DFT results

We ran a mean-field microkinetic model on r²SCAN+rVV10//rev-vdW-DF2 (worse than guessing on published processes) on thermal ALD of Ru on Ru(0001) from Ru(cymene)(chd), then O2, then CH3OH (doses: 10 Pa for 2 s then 100 Pa for 10 s then 100 Pa for 10 s, with 5 s purges, chd: 1,3-cyclohexadiene, cymene: p-cymene) (remark: this model missed its lab check; the model has no sink for the precursor's carbon, so any that stays limits growth; self-limited growth) and found that its net Ru growth per cycle (200 °C) is 0.22 atoms/nm², its net Ru growth per cycle (300 °C) is 1.8 atoms/nm² and its net Ru growth per cycle (400 °C) is 0.81 atoms/nm².